{"compound": "Rb2IF7", "space_group": "C2/c, #15", "method": "HSE06", "calculated Eg^dir [eV]": 4.96, "bandgap calculated with spin–orbit coupling (SOC) [eV]": 4.77, "calculated minimum direct band gap with spin-orbit coupling [eV]": 4.77}
{"compound": "AgGa(SO4)2", "space_group": "C2/m, #12", "method": "HSE06", "calculated Eg^dir [eV]": 5.16, "bandgap calculated with spin–orbit coupling (SOC) [eV]": 4.92}
{"compound": "C4H10N16O8", "space_group": "P-1, #2", "method": "HSE06", "calculated Eg^dir [eV]": 3.22, "bandgap calculated with spin–orbit coupling (SOC) [eV]": 3.22}
{"compound": "CaSi(BO3)2", "space_group": "R-3", "method": "r²SCAN", "calculated Eg^dir [eV]": 6.85}
{"compound": "ZnSnGe2Cl8", "space_group": "P-1, #2", "method": "HSE06", "calculated Eg^dir [eV]": 4.02, "bandgap calculated with spin–orbit coupling (SOC) [eV]": 3.74, "calculated minimum direct band gap with spin-orbit coupling [eV]": 3.97}
{"compound": "Sr6Bi2PN", "space_group": "P2_1/c, #14", "method": "HSE06", "calculated Eg^dir [eV]": 1.06, "bandgap calculated with spin–orbit coupling (SOC) [eV]": 0.76, "calculated minimum direct band gap with spin-orbit coupling [eV]": 0.76}
{"compound": "C8H16Au2N8Ni", "space_group": "C2/m", "method": "HSE06", "calculated Eg^dir [eV]": 2.74, "bandgap calculated with spin–orbit coupling (SOC) [eV]": 2.65}
{"compound": "Li13P4N10Cl3", "space_group": "Fm-3m, #225", "method": "HSE06", "calculated Eg^dir [eV]": 5.30, "bandgap calculated with spin–orbit coupling (SOC) [eV]": 5.06}